Relaxed structures from a DFT study of Ag substituting for Al at the Σ3 (111)[1-10] symmetric tilt grain boundary in CsCl-type NiAl

They can include metastable forms and reference structures, such as a clean host or a free molecule. Learned potentials proposed many of the starting structures, and made any amorphous part.

A bicrystal and its third vector (AgAl63Ni64), relaxed in r2SCAN:
128
Lattice="8.0999 0 0 4.05 7.0148 0 0 0 27.148" pbc="T T T"
Al 1.014 0.586 0
Al 5.064 0.587 0
Al 3.04 4.093 0
Al 7.088 4.093 0
Ni 5.064 2.924 1.184
Ni 9.114 2.923 1.182
Ni 7.088 6.432 1.182
Ni 11.14 6.432 1.182
Al 3.039 1.755 1.759
Al 7.089 1.755 1.759
Al 5.064 5.262 1.759
Al 9.114 5.262 1.753
Ni 1.014 0.586 2.58
Ni 5.064 0.585 2.582
Ni 3.039 4.094 2.582
Ni 7.09 4.094 2.583
Al 5.066 2.925 3.525
Al 9.116 2.924 3.523
Al 7.089 6.433 3.523
Al 11.142 6.433 3.523
Ni 3.041 1.756 4.292
Ni 7.092 1.756 4.293
Ni 5.067 5.265 4.293
Ni 9.116 5.264 4.279
Al 1.017 0.587 5.117
Al 5.066 0.587 5.113
Al 3.041 4.095 5.113
Al 7.092 4.095 5.113
Ni 5.067 2.926 5.978
Ni 9.117 2.923 5.972
Ni 7.089 6.435 5.972
Ni 11.145 6.435 5.972
Al 3.041 1.756 6.786
Al 7.092 1.756 6.786
Al 5.067 5.265 6.786
Al 9.117 5.264 6.77
Ni 1.016 0.587 7.6
Ni 5.066 0.584 7.582
Ni 3.038 4.096 7.582
Ni 7.094 4.096 7.583
Al 5.067 2.926 8.437
Al 9.117 2.925 8.447
Al 7.091 6.434 8.447
Al 11.143 6.434 8.447
Ni 9.117 5.264 9.25
Ni 3.039 1.755 9.292
Ni 7.097 1.755 9.292
Ni 5.068 5.269 9.292
Al 5.068 0.582 10.036
Al 3.038 4.099 10.036
Al 7.098 4.099 10.036
Al 1.018 0.588 10.051
Ni 5.069 2.927 10.889
Ni 9.12 2.911 10.977
Ni 7.08 6.443 10.977
Ni 11.159 6.443 10.977
Al 3.07 1.773 11.845
Al 7.069 1.773 11.844
Al 5.07 5.236 11.844
Al 9.12 5.266 11.765
Ni 5.07 0.52 12.376
Ni 1.02 0.59 12.391
Ni 2.985 4.132 12.376
Ni 7.156 4.132 12.376
Ag 5.071 2.928 13.574
Al 9.12 2.933 13.574
Al 7.099 6.432 13.574
Al 11.14 6.432 13.574
Ni 5.07 0.52 14.772
Ni 1.02 0.59 14.758
Ni 2.985 4.132 14.772
Ni 7.156 4.132 14.772
Al 3.07 1.773 15.304
Al 7.069 1.773 15.304
Al 5.07 5.236 15.304
Al 9.12 5.266 15.383
Ni 9.12 2.911 16.171
Ni 7.08 6.443 16.171
Ni 11.159 6.443 16.171
Ni 5.069 2.927 16.259
Al 1.018 0.588 17.097
Al 5.068 0.582 17.112
Al 3.038 4.099 17.112
Al 7.098 4.099 17.112
Ni 3.039 1.755 17.856
Ni 7.097 1.755 17.856
Ni 5.068 5.269 17.856
Ni 9.117 5.264 17.898
Al 5.067 2.926 18.71
Al 9.117 2.925 18.701
Al 7.091 6.434 18.701
Al 11.143 6.434 18.701
Ni 1.016 0.587 19.548
Ni 5.066 0.583 19.566
Ni 3.038 4.096 19.566
Ni 7.094 4.096 19.566
Al 3.041 1.756 20.362
Al 7.092 1.756 20.362
Al 5.067 5.265 20.362
Al 9.117 5.264 20.378
Ni 5.067 2.926 21.17
Ni 9.117 2.923 21.176
Ni 7.089 6.435 21.176
Ni 11.144 6.435 21.176
Al 1.016 0.587 22.031
Al 5.066 0.587 22.035
Al 3.041 4.095 22.035
Al 7.092 4.095 22.035
Ni 3.041 1.756 22.855
Ni 7.092 1.756 22.855
Ni 5.067 5.265 22.855
Ni 9.116 5.264 22.869
Al 5.066 2.925 23.622
Al 9.116 2.924 23.625
Al 7.089 6.433 23.625
Al 11.142 6.433 23.625
Ni 1.014 0.586 24.568
Ni 5.064 0.585 24.566
Ni 3.039 4.094 24.565
Ni 7.09 4.094 24.565
Al 3.039 1.755 25.389
Al 7.089 1.755 25.389
Al 5.064 5.262 25.389
Al 9.114 5.262 25.394
Ni 5.064 2.924 25.964
Ni 9.114 2.923 25.966
Ni 7.088 6.432 25.966
Ni 11.14 6.432 25.966

A bicrystal and its third vector (AgAl31Ni32), relaxed in r2SCAN:
64
Lattice="4.05 0 0 0 7.0148 0.0006 -0.0002 0.0023 27.1713" pbc="T T T"
Al 1.014 0.589 0
Al 3.039 4.092 0
Ni 1.013 2.925 1.184
Ni 3.039 6.433 1.183
Al 3.039 1.757 1.758
Al 1.014 5.264 1.752
Ni 1.014 0.588 2.584
Ni 3.039 4.097 2.584
Al 1.014 2.925 3.524
Al 3.04 6.435 3.522
Ni 3.039 1.756 4.294
Ni 1.015 5.265 4.281
Al 1.015 0.587 5.118
Al 3.04 4.096 5.114
Ni 1.015 2.924 5.972
Ni 3.041 6.435 5.969
Al 3.04 1.757 6.787
Al 1.016 5.265 6.776
Ni 1.014 0.586 7.597
Ni 3.041 4.098 7.581
Al 1.016 2.927 8.435
Al 3.04 6.435 8.443
Ni 3.041 1.753 9.298
Ni 1.016 5.269 9.273
Al 1.016 0.586 10.048
Al 3.041 4.1 10.034
Ni 1.017 2.918 10.892
Ni 3.041 6.45 10.966
Al 1.017 5.24 11.806
Al 3.042 1.785 11.87
Ni 1.017 0.52 12.383
Ni 3.042 4.171 12.371
Ag 1.017 2.913 13.586
Al 3.042 6.439 13.586
Ni 1.016 0.519 14.79
Ni 3.042 4.171 14.801
Al 3.041 1.785 15.303
Al 1.017 5.24 15.366
Ni 3.041 6.449 16.208
Ni 1.016 2.918 16.28
Al 1.016 0.587 17.125
Al 3.041 4.101 17.138
Ni 3.04 1.755 17.875
Ni 1.016 5.27 17.897
Al 1.016 2.929 18.737
Al 3.042 6.437 18.729
Ni 1.017 0.59 19.576
Ni 3.041 4.101 19.592
Al 3.042 1.76 20.385
Al 1.017 5.268 20.396
Ni 1.016 2.927 21.201
Ni 3.043 6.438 21.202
Al 1.017 0.59 22.054
Al 3.041 4.099 22.059
Ni 3.041 1.759 22.878
Ni 1.015 5.268 22.891
Al 1.015 2.929 23.648
Al 3.04 6.438 23.649
Ni 1.014 0.591 24.588
Ni 3.038 4.101 24.588
Al 3.039 1.761 25.414
Al 1.013 5.268 25.42
Ni 1.014 2.929 25.987
Ni 3.038 6.437 25.99

A bicrystal and its third vector (AgAl15Ni16), relaxed in r2SCAN:
32
Lattice="4.05 0 0.0003 2.025 3.5074 0.0001 0.0021 -0.0007 27.2615" pbc="T T T"
Al 1.013 0.59 0
Ni 5.06 2.928 1.183
Al 3.036 1.759 1.757
Ni 1.011 0.59 2.588
Al 5.063 2.926 3.525
Ni 3.038 1.756 4.289
Al 1.014 0.587 5.121
Ni 5.065 2.926 5.975
Al 3.04 1.756 6.789
Ni 1.014 0.586 7.599
Al 5.066 2.924 8.444
Ni 3.042 1.754 9.296
Al 1.018 0.585 10.054
Ni 5.07 2.923 10.905
Al 3.046 1.754 11.868
Ni 1.021 0.586 12.378
Ag 5.072 2.925 13.632
Ni 1.022 0.59 14.887
Al 3.047 1.759 15.396
Ni 5.071 2.929 16.359
Al 1.021 0.591 17.21
Ni 3.046 1.76 17.968
Al 5.072 2.93 18.82
Ni 1.023 0.592 19.665
Al 3.048 1.761 20.475
Ni 5.073 2.931 21.288
Al 1.022 0.591 22.142
Ni 3.046 1.76 22.974
Al 5.07 2.929 23.738
Ni 1.019 0.59 24.674
Al 3.044 1.759 25.506
Ni 5.069 2.928 26.078
